[DFT-r2SCAN] beta-Ga2O3, interstitial C atom, net spin 0 μB at charge +2 and 1 μB at charge +1 (remark: one charge is never the lowest (negative U); such values missed their lab check): reorganization energy in charge state +2, from the optimized geometry of charge state +1 = 1.41 eV, Huang-Rhys parameter for charge state +2, from the relaxed geometry of charge state +1 = 32, effective mode energy in charge state +2, one-dimensional +2/+1 configuration coordinate = 40 meV, effective mode energy in charge state +1, one-dimensional +2/+1 configuration coordinate = 40 meV
[DD-r2SCAN] c-Si, Mn at a substitutional site, net spin 2 μB at charge +1 and 3 μB at charge 0 (remark: may be a broken-symmetry spin state; such values missed their lab check): reorganization energy in charge state +1, from the optimized geometry of charge state 0 = 0.10 eV, Huang-Rhys parameter for charge state +1, from the relaxed geometry of charge state 0 = 5.2, effective mode energy in charge state +1, one-dimensional +1/0 configuration coordinate = 19 meV, reorganization energy in charge state 0, from the optimized geometry of charge state +1 = 0.10 eV, Huang-Rhys parameter for charge state 0, from the relaxed geometry of charge state +1 = 5.3, effective mode energy in charge state 0, one-dimensional +1/0 configuration coordinate = 19 meV
[HISS] α-quartz SiO2, Si self-interstitial, net spin 0 μB at charge +4 and 1 μB at charge +3, in a metastable form at charge +3 (remark: one charge is never the lowest (negative U); an unsure charge correction; such values missed their lab check): reorganization energy in charge state +4, from the optimized geometry of charge state +3 = 3.74 eV
[DFT-HSE06] 4H-SiC (P63mc), interstitial Fe, net spin 3 μB at charge +1 and 2 μB at charge 0, in a metastable form at charge +1 (remark: such values missed their lab check): reorganization energy in charge state +1, from the optimized geometry of charge state 0 = 0.39 eV, Huang-Rhys parameter for charge state +1, from the relaxed geometry of charge state 0 = 6.1, effective mode energy in charge state +1, one-dimensional +1/0 configuration coordinate = 56 meV, reorganization energy in charge state 0, from the optimized geometry of charge state +1 = 0.38 eV, Huang-Rhys parameter for charge state 0, from the relaxed geometry of charge state +1 = 5.8, effective mode energy in charge state 0, one-dimensional +1/0 configuration coordinate = 57 meV
[DFT-r2SCAN] monoclinic HfO2 (P21/c, no. 14), N atom occupying an O lattice site, on the O site with 3 Hf neighbours at a mean 2.08 Å, net spin 0 μB at charge +3 and 1 μB at charge +2, in a metastable form at charge +3 (remark: one charge is never the lowest (negative U); a lower electronic state was found; one charge would lose its carrier to a band; from an extrapolated curve; such values missed their lab check): reorganization energy in charge state +3, from the optimized geometry of charge state +2 = 0.84 eV, Huang-Rhys parameter for charge state +3, from the relaxed geometry of charge state +2 = 23
[DD-r2SCAN] β-Si3N4 (P63/m, no. 176), nitrogen–silicon divacancy (V(N)–V(Si)), on the N site with 3 Si neighbours at a mean 1.74 Å, net spin 1 μB at charge 0 and 0 μB at charge -1, in a metastable form at charge 0 (remark: such values missed their lab check): reorganization energy in charge state 0, from the optimized geometry of charge state -1 = 0.90 eV, Huang-Rhys parameter for charge state 0, from the relaxed geometry of charge state -1 = 10, effective mode energy in charge state 0, one-dimensional 0/-1 configuration coordinate = 78 meV, reorganization energy in charge state -1, from the optimized geometry of charge state 0 = 0.96 eV, Huang-Rhys parameter for charge state -1, from the relaxed geometry of charge state 0 = 10, effective mode energy in charge state -1, one-dimensional 0/-1 configuration coordinate = 86 meV
[DFT-HSE06] wurtzite GaN (P63mc), vacancy of Ga next to a vacancy of N, net spin 1 μB at charge +1 and 0 μB at charge 0 (remark: such values missed their lab check): reorganization energy in charge state +1, from the optimized geometry of charge state 0 = 0.55 eV, Huang-Rhys parameter for charge state +1, from the relaxed geometry of charge state 0 = 13, effective mode energy in charge state +1, one-dimensional +1/0 configuration coordinate = 35 meV, reorganization energy in charge state 0, from the optimized geometry of charge state +1 = 0.65 eV, Huang-Rhys parameter for charge state 0, from the relaxed geometry of charge state +1 = 15, effective mode energy in charge state 0, one-dimensional +1/0 configuration coordinate = 38 meV
[DD-r2SCAN] corundum (Al2O3), interstitial H atom, net spin 1 μB at charge 0 and 0 μB at charge -1 (remark: one charge is never the lowest (negative U); such values missed their lab check): reorganization energy in charge state 0, from the optimized geometry of charge state -1 = 2.72 eV, Huang-Rhys parameter for charge state 0, from the relaxed geometry of charge state -1 = 47, effective mode energy in charge state 0, one-dimensional 0/-1 configuration coordinate = 54 meV, reorganization energy in charge state -1, from the optimized geometry of charge state 0 = 2.61 eV, Huang-Rhys parameter for charge state -1, from the relaxed geometry of charge state 0 = 44, effective mode energy in charge state -1, one-dimensional 0/-1 configuration coordinate = 55 meV
[DFT-HSE06] indium gallium zinc oxide InGaZnO4 (P2/m, no. 10), Hf–vacancy defect pair (Hf(In)–V(O)), with its cations ordered, on the In site with 6 O neighbours at a mean 2.19 Å and the O site with 3 In + 1 Zn neighbours at a mean 2.12 Å, net spin 1 μB at charge +2 and 0 μB at charge +1, in a metastable form at charge +2 (remark: one charge is never the lowest (negative U); the pair isn't bound at some charges; such values missed their lab check): reorganization energy in charge state +2, from the optimized geometry of charge state +1 = 1.25 eV, reorganization energy in charge state +1, from the optimized geometry of charge state +2 = 0.99 eV